Calculated properties

When CaO₂ (C2/c) is calculated with DFT-r2SCAN, the volume is 12.3 Å³/atom.
We ran r²SCAN+U+rVV10 on Cu₂RuO₅ (I4mm) and found that its formation energy is -0.75 eV/atom.